{"compound": "prereaction complex for the ligand exchange IrCl3(g) + SiH2I2(g) → IrCl2I(g) + SiH2ClI(g)", "system": "S = 1", "method": "ωB97X-D3(BJ)", "spin density summed over the first reactant's atoms": 1.71}